Ga1 Ru2 V2(010) slab (space group No. 63), 10.6 Å film / HISS (remark: doubtful: it includes the strain energy of another functional's geometry) / surface energy per unit area 3.85 J/m^2